DFT results

InNaAs (space group C2/m) by DFT-HSE06 → theoretical bandgap 0.74 eV
RuPrSi (space group P4/nmm) by DFT-r2SCAN → interband imaginary permittivity ε″ at 3 eV 12, interband imaginary permittivity ε″ at 5 eV 10